DFT results

According to DFT-r2SCAN, a neutral B vacancy (site 1 of 2) in Ba2YbB2O6Cl (P21/m) (48-atom cell, from the pure elements) (remark: doubtful) has a formation enthalpy of 9.8 eV.